First-principles data

1. the gas-phase dissociative electron attachment e⁻ + tmeda → (CH3)2NCH2CH2N(CH2)CH3 + H⁻, parent molecule: tetramethylethylenediamine: ωB97M-V//ωB97X-D3(BJ) (remark: not checked against measurements) thermochemical threshold at 0 K 3.08 eV
2. a-In–Ga–Zn–O with cation ratio In:Ga:Zn = 3:1:1, In atom (bonded to 6 O; 2.58 Å from the defect) at interstitial H (charge +1; as a hydroxyl; nearest metals Zn at 2.4 Å, In at 2.6 Å, Ga at 2.7 Å, In at 3.1 Å and In at 3.1 Å): HSE06 on r2SCAN geometries (remark: such values missed their lab check, which had only other elements; a learned potential made the glass) ¹¹⁵In quadrupolar coupling constant C_Q 138 MHz
3. amorphous InGaZnO4 (cooled at 3 K/ps), O atom (bonded to 2 In and 2 Zn; 3.61 Å from the defect) at interstitial H (charge +1; as a hydroxyl; nearest metals Ga at 2.4 Å, In at 2.6 Å, Zn at 2.7 Å, Zn at 2.7 Å and Ga at 2.9 Å): LAK on r2SCAN geometries (remark: such values missed their lab check; a learned potential made the glass) C_Q (e²qQ/h) of ¹⁷O -2.65 MHz
4. protolytic equilibrium [NbO(OH)3(H2O)2] ⇌ [NbO(OH)4(H2O)]⁻ + H⁺ in aqueous medium: r2SCAN-D4/SMD//B3LYP-D4 with no outer waters and a literature proton hydration energy (remark: the same calculation in ωB97M-V/SMD missed its lab check; the method's mean absolute error on like measurements is 4.0 log units) acid dissociation constant (pKa) at 25 °C 7.4
5. substitutional Cl on the Rh site at the Σ3 (111)[1$\bar{1}$0] symmetric tilt grain boundary of CsCl-type RhAl, Γ = 1/0.61 atoms/nm²: GGA-PBEsol (remark: not checked against measurements; a lower, rearranged form isn't counted; the fracture surfaces are metastable) Rice-Wang strengthening energy per solute atom (positive = strengthening, negative = embrittling), solute in its most stable site on either fracture surface -3.58 eV
6. amorphous SiO2 with 4.1 OH per nm², reaction O-H* + Si(OH)(OtBu)3 → O-Si(OH)(OtBu)2* + tBuOH (Si(OH)(OtBu)3 = tris(tert-butoxy)(hydroxy)silane), 1.45 nm² cell, gas at 10 Pa: transition-state theory on ωB97M-V//r2SCAN+rVV10 (remark: r2SCAN+rVV10 missed its lab check on sticking probabilities; one patch of a glass that a learned potential made; the slab has a lower form; with estimated vibrations) log10 of the site-normalized net reaction rate in s⁻¹ at 150 °C, with competing channels neglected -5.5, log10 of the site-normalized net reaction rate in s⁻¹ at 250 °C, with competing channels neglected -3.7, log10 of the site-normalized net reaction rate in s⁻¹ at 350 °C, with competing channels neglected -3.8, log10 of the site-normalized net reaction rate in s⁻¹ at 450 °C, with competing channels neglected -3.9
7. non-crystalline Zn$_2$SiO$_4$, reaction Si-O + HF → Si-F + H-O of one molecule with one Si-O bond, at a representative 1.65 Å Si–O bond, with the attacked Si coordinated by 4 O, and the leaving O by 1 Si and 2 Zn at 117° and 134° to that bond: transition-state theory on r2SCAN+rVV10 (remark: not checked against measurements; a learned potential made the glass; other bonds change too; the search is unsure in glasses with a metal; the highest of 3 saddles; includes the molecule's move from another atom, where it may react more easily; no tunnelling or back reaction) intrinsic rate constant at 400 °C with the molecule in place at the bond (log10 of the value in s⁻¹) 4.8, intrinsic rate constant at 900 °C with the molecule in place at the bond (log10 of the value in s⁻¹) 8.3
8. polar orthorhombic (Pca21) ZrO2 with Tm on 12.5% of the cation sites and compensating vacancies on 3.12% of the O sites, stress-free, one quasi-random Zr28Tm4O62 cell: GGA-PBEsol (remark: not checked against measurements) lattice parameter a 5.246 Å, unit-cell parameter b 5.092 Å, c-axis length 5.118 Å
9. cubic Laves phase Al2Lu (Fd-3m): r2SCAN meta-GGA (remark: not checked against measurements) electron-phonon coupling parameter 0.346, electron–phonon transport coupling parameter 0.356, logarithmic average phonon frequency ω$_{log}$ 19.8 meV
10. dissociation of an isolated WOF$_2$ molecule into WF$_2$ and O⁻ upon capture of a free electron: B2GP-PLYP-D3(BJ)//ωB97X-D3(BJ) (remark: not checked against measurements; a ground state's spin is unsure) thermochemical threshold at 0 K 6.24 eV
11. disilicon dinitride oxide (Si$_2$N$_2$O) (Cmc2$_1$), V$_{\mathrm{N}}$-C$_{\mathrm{N}}$ pair, charge -1, spin 1/2, about C1 symmetry, nucleus: Si with 1 O at 1.62 Å and 3 N at 1.70 to 1.72 Å, 2.95 Å from the atom with the most spin: HSE06 hybrid DFT site spin magnetisation (Voronoi-cell integration) 0.012 electrons, s-orbital spin population in the atom's PAW sphere 0.004 electrons, integrated p spin density inside the atomic PAW sphere 0.006 electrons, N$_d$↑ − N$_d$↓ in the atom's PAW sphere 0.002 electrons
12. the gas-phase dissociative electron attachment e⁻ + Ir(OH) → Ir⁻ + OH: r2SCAN-D4//ωB97X-D3(BJ) (remark: not checked against measurements) thermochemical threshold at 0 K 1.91 eV
13. gas-phase dissociative electron attachment e⁻ + AlMe2(NEt2) → AlMe(NEt2) + CH3⁻: PBE0-D3(BJ)//ωB97X-D3(BJ) (remark: not checked against measurements) thermochemical threshold at 0 K 3.50 eV
14. ZrBi (Cmcm), structure optimized with r2SCAN, axes chosen so that c > b > a: r2SCAN + Boltzmann transport with a constant relaxation time (remark: this method missed its lab check on Hall coefficients for a constant mean free path) ordinary R$_H$ (B ∥ a, B → 0, 295 K) -5.10 ×10⁻¹⁰ m³/C, ordinary R$_H$ at 295 K (H ∥ b, low-field limit, negative if electron-like) 6.26 ×10⁻¹⁰ m³/C, ordinary Hall coefficient R$_0$ in the low-field limit (T = 295 K, H ∥ c, negative for electrons) 0.118 ×10⁻¹⁰ m³/C, direction-averaged ordinary low-field Hall coefficient R$_H$ at 295 K (negative for electrons) 0.424 ×10⁻¹⁰ m³/C
15. amorphous In-Ga-Zn oxide (In:Ga:Zn = 4:1:1), O atom (neighbours Zn at 1.94 Å (which has 4 O), Zn at 2.00 Å (4 O), Zn at 2.16 Å (5 O), In at 2.18 Å (6 O); H at 2.21 Å; 2.21 Å from the defect) with the most spin in its sphere at interstitial H (charge 0; as H on metal; nearest metals Zn at 1.7 Å, In at 2.7 Å, In at 2.7 Å, In at 2.8 Å and In at 3.0 Å): LAK on r2SCAN geometries (remark: a learned potential made the glass; this form is never the stable one in HSE06) ¹⁷O isotropic hfcc -62.0 MHz, ¹⁷O HFC tensor principal value of least magnitude -17.0 MHz, intermediate-magnitude principal value of the ¹⁷O hyperfine tensor -18.0 MHz, ¹⁷O hyperfine principal value (largest in magnitude) -152 MHz
16. 180° DW on (10$\bar{1}$0) in wurtzite-type SiC, IDB* model of the zigzag inversion domain boundary, ε$_{11}$ = ε$_{22}$ = +4% (3 = polar axis): r2SCAN+rVV10 average silicon bond length within a domain 1.932 Å, d$_{mean}$(Si) at the domain wall 1.926 Å, average bond distance around Si in the transition state of domain-wall migration 1.916 Å